1. InRu4Hf3 in Im-3m: r2SCAN magnetization M 0.00 μB/atom
2. Cu20O40As7S in P1: r²SCAN+U (remark: the magnetic order is undecided) magnetization M 0.00 μB/atom
3. La2BaTe4 in I-42d: r²SCAN+rVV10 magnetization M 0.00 μB/atom
4. ScFe8Mn7La8Ca8O48 in P1: r²SCAN+U magnetization M 0.75 μB/atom
5. AlZn2V in P4/mmm: r2SCAN magnetization M 0.00 μB/atom
6. ZrNbB2 in Amm2: r²SCAN+rVV10 magnetization M 0.00 μB/atom
7. Cd16Hg7AgSe16S8 in P1: r²SCAN+rVV10 magnetization M 0.00 μB/atom
8. zinc hexathiohypodiphosphate in R-3: r²SCAN+rVV10 magnetization M 0.00 μB/atom
9. ZrHf5N6 in C2/m: PBEsol magnetization M 0.00 μB/atom
10. SnTiBa2O6 in Fm-3m: HSE06 magnetization M 0.00 μB/atom
11. In4BiSe3 in I4/mmm: r²SCAN+rVV10 magnetization M 0.00 μB/atom
12. Ga4HgSb4Te in R3m: r2SCAN magnetization M 0.00 μB/atom